{"formula": "hydroxylated monoclinic ZrO2 (-111) with a bridging OH density of 4.5 nm⁻²", "case": "reaction O-H* + AlCl3 → O-AlCl2* + HCl (first ligand exchange), 1.33 nm² supercell", "xc": "r²SCAN+rVV10", "reaction-induced change in the cell's outward surface dipole, with any gaseous byproduct removed, relative to the surface before the step [e Å]": -0.37}
{"formula": "otherwise clean GaAs(110)", "case": "reaction H* + H* → H2(g) (recombinative desorption) at two bonded surface atoms (Ga-H and Sb-H), 1.35 nm² cell", "xc": "rev-vdW-DF2//r²SCAN+rVV10", "remark": "r2SCAN+rVV10 missed its lab check on barriers", "forward reaction barrier, Ea,fwd [eV]": 0.97, "activation energy of the reverse reaction starting from the adsorbed products [eV]": 1.28}
{"formula": "amorphous indium-zinc oxide (2:1 In:Zn)", "case": "In atom (bonded to 5 O; 3.69 Å from the defect) at an O vacancy holding one H (charge +1; as H on metal; the missing O was bonded to 3 In and 1 Zn; nearest metals In at 2.3 Å, In at 2.4 Å, In at 2.4 Å, Zn at 2.7 Å and In at 2.9 Å)", "xc": "LAK on r²SCAN geometries", "remark": "such values missed their lab check, which had only other elements; a learned potential made the glass; the structure isn't a minimum in HSE06; includes a lasting rearrangement of the glass; the sign means little, as η is near 1", "¹¹⁵In NQCC (C_Q) [MHz]": 164}
{"formula": "Mg3CdTe4", "sg": "P-43m", "case": "Nb on Cd's site, an ordered alloy, in the growth that favours it most, with chemical potentials relative to the elements of -0.17 eV for Nb and -0.18 eV for Cd", "xc": "r²SCAN+rVV10 with HSE06 band edges", "remark": "an unsure finite-size correction; not checked against measurements", "formation energy E_f of the defect with charge +3 for a Fermi level at the top of the valence band [eV]": 0.32}
{"formula": "InGaZnO4", "sg": "P2/m", "case": "N on O's site next to Si on Ga's site, with its cations ordered, on the O site with 2 Ga + 2 Zn neighbours at a mean 2.03 Å, net spin 1 μB at charge +3 and 0 μB at charge +2", "xc": "HSE", "remark": "the pair isn't bound at some charges; such barriers missed their lab check, and real ones can be far lower", "classical barrier for electron capture at charge state +3 (configuration-coordinate diagram) [eV]": 0.08, "classical activation energy for hole capture at charge +2, from the CC diagram [eV]": 0.16}
{"formula": "B1 magnesium oxide", "case": "vacancy–gallium complex (Va_{Mg}–Ga_{Mg}), charge +1, spin 1, about C2v symmetry, nucleus: O with 5 Mg at 2.14 to 2.23 Å, with the most spin, mean of 2 alike", "xc": "PBEsol on HSE06 geometries", "isotropic hyperfine interaction with the oxygen-17 nucleus [MHz]": -11.7, "¹⁷O anisotropic hfi parameter (A∥ − a)/2 [MHz]": -35.3, "¹⁷O quadrupolar coupling constant CQ [MHz]": -8.22, "Voronoi spin population of the atom [electrons]": 0.484}
{"formula": "C_i near the a-Al2O3/a-InGaZn4O7 interface", "case": "1.3 Å into the amorphous Al2O3 from interface 2, bonded to 2 O + 1 Zn at charge +2, bonded to 1 Al + 1 In + 2 O at charge 0", "xc": "HSE", "remark": "one site in one model", "net spin polarization N↑ − N↓ in charge state 0 [μ_B]": 0.00, "shortest bond length of the C atom, to O, charge state 0 [Å]": 1.444, "IAO charge of the C atom, charge state 0 [e]": -0.19}
{"formula": "protonolysis reaction TaH3F2(g) + H2(g) → TaH4F(g) + HF(g)", "xc": "collision-limit rate theory on r²SCAN-D4//ωB97X-D3(BJ)", "remark": "the same calculation in ωB97M-V missed its lab check on rates; no saddle was found, and the real rate may be far lower", "log10 of an upper limit on the rate constant (cm³ molecule⁻¹ s⁻¹) at 100 °C in the high-pressure limit": -40.4, "log10 of an upper limit on the rate constant (cm³ molecule⁻¹ s⁻¹) at 200 °C in the high-pressure limit": -33.4, "log10 of an upper limit on the rate constant (cm³ molecule⁻¹ s⁻¹) at 300 °C in the high-pressure limit": -28.8, "log10 of an upper limit on the rate constant (cm³ molecule⁻¹ s⁻¹) at 400 °C in the high-pressure limit": -25.6}
{"formula": "AlH(CH3)2I* + Cu* → AlH(CH3)I* + Cu(CH3)* on η2-CuAl(001) (axes b < c < a) with mixed Al/Cu termination", "xc": "rev-vdW-DF2", "remark": "this method missed its lab check", "activation energy Ea (reference: reactants adsorbed separately) [eV]": 0.64}
{"formula": "monoclinic hafnium oxide", "case": "titanium–fluorine complex (Ti_{Hf}–F_{O}), O site, CN = 3 (Hf), d_avg = 2.08 Å, M = 1 μB (q = 0), 2 μB (q = -1)", "xc": "HSE", "remark": "such energies were too low in their lab check", "E_abs for electron photoemission to the conduction band from q = -1 (vertical) [eV]": 1.76}
{"formula": "SiH3N(CH3)2 adsorbed on Si-terminated NbSi2(10-12) precovered with 9.1 Cl per nm²", "case": "1.53 nm² cell", "xc": "RPBE//rev-vdW-DF2", "remark": "the same calculation in rev-vdW-DF2 missed its lab check on clean surfaces; the surface itself rearranges; an adsorbed state may be short-lived; it may split as it lands; the layer has a lower arrangement that the search missed; the search may have missed a lower arrangement of the layer; may include a further rebuilding of the surface; it binds differently on the clean surface", "adsorption energy difference from the bare surface (positive if weaker) [eV]": 0.85}
{"formula": "TiCpCl3 adsorbed on Si/Ti-terminated C54-TiSi2(131) (axes a < b < c)", "xc": "r²SCAN+rVV10//rev-vdW-DF2", "remark": "the same calculation in rev-vdW-DF2 missed its lab check; some starts fell apart, so it may be short-lived", "adsorption energy (negative values indicate binding) [eV]": -2.91, "reaction energy to form it from solid titanium and gaseous CH4, HCl and H2 [eV]": -1.34}
{"formula": "2×1-reconstructed Si(100) slab with both atoms of every dimer singly F-terminated", "case": "F atom (in F4S, which has no bond to the surface; bonded to S; F-S 1.75 Å; one of 2 alike) of reacted SF6 (split into F4S (with no bond to the surface) and 2 × F (on Si)), areal coverage of 0.85 per square nanometer", "xc": "PBEsol ΔSCF on r²SCAN+rVV10 geometries", "remark": "not checked against measurements; other products may be lower", "chemical shift ΔEb of the fluorine 1s binding energy relative to fluorine bonded to sulfur in SF6 vapour [eV]": -3.76}
{"formula": "amorphous gallium-zinc oxide (1:5 Ga:Zn)", "case": "O atom (bonded to 4 Zn; 3.42 Å from the defect) at an O vacancy holding two H (charge 0; as two H on metals; the missing O was bonded to 1 Ga and 3 Zn; nearest metals Ga at 1.8 Å, Zn at 2.0 Å, Zn at 2.7 Å, Zn at 2.8 Å and Zn at 3.1 Å)", "xc": "r²SCAN", "remark": "not checked against measurements; a learned potential made the glass; with the core hole its sign may differ", "initial-state O 1s binding energy relative to the average for oxygen in the defect-free film [eV]": 0.07, "initial-state ΔBE(O 1s) vs. the same atom without the defect [eV]": -0.05}
{"formula": "non-crystalline In–Ga–Zn oxide with [In]:[Ga]:[Zn] = 1:3:2", "case": "O atom (neighbours Ga at 1.84 Å (which has 4 O), Ga at 1.86 Å (5 O), In at 2.22 Å (6 O)), defect-free, melt-quenched sample 8, broadened by 1 eV, energy scale aligned to the experimental peak of ZnO", "xc": "r²SCAN with a full core hole", "remark": "such values missed their lab check; a learned potential made the glass", "O K-edge absorption onset at a cross section of 0.25 Mb [eV]": 532.47, "centroid energy of the O K-edge absorption spectrum between 528 and 548 eV [eV]": 538.81, "energy of the 1st of 2 peaks in the oxygen K-edge X-ray absorption spectrum [eV]": 534.2, "O K-edge NEXAFS peak energy (2nd peak out of 2) [eV]": 538.3}
{"formula": "hydroxylated rutile SnO2(110), with 4.7 terminal OH and 4.7 bridging OH per nm²", "case": "ordered monolayer of the aminosilane C12H29NSi (O-H* + R-SiMe2(NMe2) → O-SiMe2R* + HNMe2, R = octyl), 3.11 molecules/nm², 2 per cell", "xc": "rev-vdW-DF2", "remark": "this kind of calculation missed its lab check; sensitive to the slab's thickness; such tilts were far too large", "average chain tilt angle with respect to the surface normal [degrees]": 13}
{"formula": "bulk crystalline MnCl2", "sg": "R-3m", "case": "etch reaction MnCl2(s) + en(g) → MnCl2(en)(g) (en = ethylenediamine)", "xc": "RPBE//r²SCAN+rVV10", "remark": "only r2SCAN+rVV10 has a lab check's verdict", "net reaction energy per atom removed [eV]": -0.45}
{"formula": "vanadium-doped germanium (Fd-3m) with a substitutional dopant concentration of 3.4×10²⁰ cm⁻³ (0.781 at.%)", "case": "periodically doped with neutral impurities, r2SCAN cell parameters from before doping, excluding SOC, CB edge read at the L point", "xc": "LAK on r²SCAN geometries", "remark": "not checked against measurements", "majority-spin V d level center in the VB relative to the VBM [eV]": -0.66, "bottom of the majority-spin V d level in the valence band (above the valence band edge) [eV]": -0.97, "E_top of the majority-spin V d valence-band level, E − E_VBM [eV]": -0.47, "electron occupancy of the resonant majority-spin V d level in the valence band [%]": 100, "share on V of the majority-spin V d level in the valence band [%]": 47}
{"formula": "tantalum", "sg": "Im-3m", "case": "Os_Ta at the 71° mixed 1/2⟨111⟩ dislocation, 1/2⟨111⟩(110) slip system, dislocation line along ⟨111⟩, one defect every 8.5 Å along the dislocation", "xc": "GGA-PBEsol", "dNN(Os) at the dislocation core [Å]": 2.52, "net charge of Os at the dislocation core from Löwdin population analysis [e]": 0.24, "distance from the dislocation core center to the most stable site [Å]": 1.4, "excess Voronoi volume of its most stable site in the clean dislocation core [%]": -4.4}
{"formula": "argutite (germanium dioxide)", "case": "yttrium substituting for germanium (Y_{Ge}), q = +1, S = 1, near-C2v point group", "xc": "r²SCAN on HSE06 geometries", "summed spin population Σρ(Ge) [electrons]": -0.06, "summed spin population Σρ(O) [electrons]": 2.07, "summed spin population Σρ(Y) [electrons]": -0.01}
{"formula": "amorphous Ga-Zn oxide (Ga:Zn = 2:1)", "case": "O atom (bonded to 2 Ga and 1 Zn; 3.07 Å from the defect) at an O vacancy holding one H (charge -1; as H on metal; the missing O was bonded to 3 Ga; nearest metals Ga at 1.6 Å, Ga at 1.7 Å, Ga at 2.2 Å, Zn at 3.3 Å and Ga at 3.5 Å)", "xc": "LAK on r²SCAN geometries", "remark": "such values missed their lab check; a learned potential made the glass; metals trap two of the electrons", "¹⁷O quadrupolar coupling constant C_Q [MHz]": 4.27}
{"formula": "4H-silicon carbide", "case": "vacancy–gallium complex (Va_{Si}–Ga_{Si}), on a hexagonal Si lattice site and a quasi-cubic Si lattice site, respectively, total spin moment 3 μB in the -2 charge state and 2 μB in the -3 charge state", "xc": "r²SCAN", "remark": "the spin is unsure; the pair isn't bound at some charges; from an extrapolated curve; such barriers missed their lab check, and real ones can be far lower", "classical barrier for electron capture at charge state -2 (configuration-coordinate diagram) [eV]": 0.00}
{"formula": "reaction Ir(MeCp)(cod)* → Ir(cod)* + (MeCp)* on Ir(211) precovered with 1.1 (MeCp) per nm²", "case": "1.82 nm² cell, cod: 1,5-cyclooctadiene", "xc": "RPBE//rev-vdW-DF2", "remark": "an adsorbate's ring lies on the surface, and has nearly left its metal", "activation barrier relative to the adsorbed reactant [eV]": 0.40}
{"formula": "antipolar orthorhombic (Pbca) ZrO2 with Se on 6.25% of the anion sites", "case": "stress-free, Zr32O60Se4 cell", "xc": "r²SCAN", "remark": "not checked against measurements", "calculated band gap (counting any defect levels) [eV]": 2.31}